[GGA-PBE] intermetallic AgSn2 (space group No. 166) (remark: doubtful: the k-mesh, or the interpolation on it, may be too coarse): electronic density of states near the Fermi level (within about 0.2 eV) = 0.412 states/eV per atom, average Fermi velocity = 11.22 10⁵ m/s